DFT results

Compound & Space group & Case & Theory & Remark & Maximum zone-center phonon frequency (no LO-TO splitting) [cm⁻¹] \\
\hline
Ag$_2$Ca$_2$SeTeF$_2$ & P4mm, no. 99 & cell parameters taken from Sr$_2$Ag$_2$SeTeF$_2$ & PBE0 & without LO-TO splitting & 259 \\
Y6WO12 & R-3 & - & DFT-PBEsol & without LO-TO splitting & 782 \\
A15 IrV$_3$ & - & +2.4% (111) biaxial strain & DFT (r2SCAN) & without LO-TO splitting & 328 \\
HfWSe4 & C2/m & - & r2SCAN+rVV10 & without LO-TO splitting & 250 \\